C1 N1 Ti2 (R-3m, rhombohedral), (11-20)-oriented surface, 6.0 Å thick film / DFT-LDA / DOS near EF (about ±0.2 eV): 0.552 states/eV per atom
Pt1 Te1 (R-3m, rhombohedral) / DFT-LDA / DOS near EF (about ±0.2 eV): 0.489 states/eV per atom / average Fermi velocity: 7.692 10⁵ m/s
FeB-type TiSi (Pnma), (001) surface, 7.4 Å film / r2SCAN meta-GGA / DOS near EF (about ±0.2 eV): 0.941 states/eV per atom
B4N3P (P3m1) / DFT-LDA / DOS near EF (about ±0.2 eV): 0.064 states/eV per atom
FePt2Ni (P4/mmm), (110) surface, 3.8 Å film / DFT (PBE) / DOS near EF (about ±0.2 eV): 1.308 states/eV per atom / electron spin polarization in an energy window around EF: -63.62 % / largest local magnetic moment (spin contribution): 3.201 μ_B
Pt1 Ru3 (Imm2, orthorhombic), (100)-oriented surface, 8.1 Å thick film / r2SCAN meta-GGA / DOS near EF (about ±0.2 eV): 1.407 states/eV per atom
Hf1 Se2 Te2 Zr1 (P2/m, monoclinic) / r2SCAN+D3(BJ) / DOS near EF (about ±0.2 eV): 0.081 states/eV per atom
TiAl2 (Cmmm), (010) surface, 6.0 Å film / DFT (PBEsol) / DOS near EF (about ±0.2 eV): 0.426 states/eV per atom
Mo1 Nb1 W2 (Imm2, orthorhombic), (010)-oriented surface, 9.1 Å thick film / rev-vdW-DF2 / DOS near EF (about ±0.2 eV): 0.714 states/eV per atom
Cu5 Pt1 (Cmmm, orthorhombic), (010)-oriented surface, 16.1 Å thick film / r2SCAN meta-GGA (remark: doubtful: the k-mesh, or the interpolation on it, may be too coarse) / DOS near EF (about ±0.2 eV): 0.333 states/eV per atom
rhombohedral Sb (R-3m, rhombohedral) / PW91 (remark: doubtful) / DOS near EF (about ±0.2 eV): 0.084 states/eV per atom
P2 Si1 Zn1 (P3m1, trigonal) / DFT (PBE) / DOS near EF (about ±0.2 eV): 0.221 states/eV per atom / average Fermi velocity: 3.659 10⁵ m/s
L10 AuAg, (110)-oriented surface, 10.3 Å thick film / PW91 / DOS near EF (about ±0.2 eV): 0.239 states/eV per atom
B1 P1, (110)-oriented film, approx. thickness 11 Å, Sb instead of the outermost P / vdW-DF-C09 / DOS near EF (about ±0.2 eV): 0.146 states/eV per atom
SnCuO2 (P4mm), sheet, 2 layers / r2SCAN+D3(BJ) / DOS near EF (about ±0.2 eV): 0.216 states/eV per atom
AuInSn2 (P4/mmm) / DFT (PBEsol) / DOS near EF (about ±0.2 eV): 0.385 states/eV per atom / G_VRH: 10.52 GPa / VRH-averaged elastic modulus E: 29.84 GPa / elastic stiffness c11: 70.94 GPa / elastic stiffness c12: 56.75 GPa / elastic stiffness c13: 54.28 GPa